Simulation summary

RPBE predicts that Au3Lu (Pmmn) (remark: +0.99 eV on another face) has a ΔE_O* − ΔE_OH* from RPBE of 0.76 eV.